Fe2Co in P4/mmm; r²SCAN; theoretical density 8.26 g/cm3; decomposition energy (negative if stable) 5 meV/atom; E_coh per atom 4.85 eV/atom; N(E_F) 0.45 per eV per atom
LiIn3GaP3TeS in P2; r²SCAN+rVV10; theoretical density 4.50 g/cm3; decomposition energy (negative if stable) 34 meV/atom; E_coh per atom 3.47 eV/atom
HfBeAs in P-6m2; r²SCAN+rVV10; theoretical density 9.96 g/cm3; decomposition energy (negative if stable) 369 meV/atom; E_coh per atom 4.98 eV/atom; N(E_F) 0.56 per eV per atom
TiP2Se6 in R3; r²SCAN+rVV10; theoretical density 4.18 g/cm3; decomposition energy (negative if stable) -39 meV/atom; E_coh per atom 3.64 eV/atom
BaY2ZrTe6 in P-31m; r²SCAN; theoretical density 4.72 g/cm3; decomposition energy (negative if stable) 43 meV/atom; E_coh per atom 4.53 eV/atom
Pt3As2Se9 in P31m; r²SCAN+D4; theoretical density 7.04 g/cm3; decomposition energy (negative if stable) 12 meV/atom
NbO-type WN; r²SCAN; theoretical density 14.29 g/cm3; decomposition energy (negative if stable) -14 meV/atom; E_coh per atom 6.86 eV/atom; N(E_F) 0.26 per eV per atom [experiment: WN (hexagonal, P-6m2): density 15940 kg/m³]
YTaRu2Os2Sn2 in P-4m2; r²SCAN; theoretical density 13.36 g/cm3; decomposition energy (negative if stable) 119 meV/atom; E_coh per atom 6.22 eV/atom
Zn4PtO5 in P42/mmc; r²SCAN; theoretical density 7.40 g/cm3; decomposition energy (negative if stable) 45 meV/atom; E_coh per atom 3.95 eV/atom; N(E_F) 0.07 per eV per atom
ZnBiSb in P4_12_12; r²SCAN; theoretical density 6.65 g/cm3; decomposition energy (negative if stable) 59 meV/atom; E_coh per atom 2.09 eV/atom
VW7 in Im-3m; r²SCAN; theoretical density 17.80 g/cm3; decomposition energy (negative if stable) -2 meV/atom; E_coh per atom 7.61 eV/atom; N(E_F) 0.38 per eV per atom
CaBi2O6 in P-31m; r²SCAN+rVV10; theoretical density 7.05 g/cm3; decomposition energy (negative if stable) 35 meV/atom; E_coh per atom 4.25 eV/atom
NiCuBe6 in Fm-3m; r²SCAN; theoretical density 4.26 g/cm3; decomposition energy (negative if stable) 72 meV/atom; E_coh per atom 4.07 eV/atom; N(E_F) 0.25 per eV per atom
Al3NbO6 in P6_3/mmc; r²SCAN+rVV10; theoretical density 4.70 g/cm3; E_coh per atom 6.64 eV/atom
Cs5NiO4 in P2_1/c; r²SCAN+U; theoretical density 5.03 g/cm3
Rb2Sn2O3 in R-3m; r²SCAN; theoretical density 4.64 g/cm3; decomposition energy (negative if stable) -62 meV/atom; E_coh per atom 3.93 eV/atom
Ti7O9N2 in C2/m; r²SCAN; theoretical density 4.32 g/cm3; decomposition energy (negative if stable) 94 meV/atom; E_coh per atom 6.66 eV/atom; N(E_F) 0.24 per eV per atom
NaCuO2 in Amm2; r²SCAN+U; theoretical density 4.25 g/cm3; decomposition energy (negative if stable) 23 meV/atom
Cd3In4Al in I4/mmm; r²SCAN+rVV10; theoretical density 7.46 g/cm3; decomposition energy (negative if stable) 90 meV/atom; E_coh per atom 2.19 eV/atom; N(E_F) 0.38 per eV per atom
Ba5C24F8 in P-3; r²SCAN; theoretical density 3.87 g/cm3; decomposition energy (negative if stable) 25 meV/atom; E_coh per atom 6.76 eV/atom; N(E_F) 0.14 per eV per atom
SrWSiN4 in P6_3; r²SCAN; theoretical density 5.54 g/cm3; E_coh per atom 5.89 eV/atom
In5Ga2N7 in P3_1; r²SCAN; theoretical density 6.75 g/cm3; decomposition energy (negative if stable) 39 meV/atom; E_coh per atom 3.88 eV/atom
Ta3C2S2 in R-3m; vdW-DF3-opt2; theoretical density 10.54 g/cm3; N(E_F) 0.48 per eV per atom
BaNi4F12 in Im-3; r²SCAN; theoretical density 4.42 g/cm3; decomposition energy (negative if stable) 89 meV/atom; E_coh per atom 4.25 eV/atom; N(E_F) 0.17 per eV per atom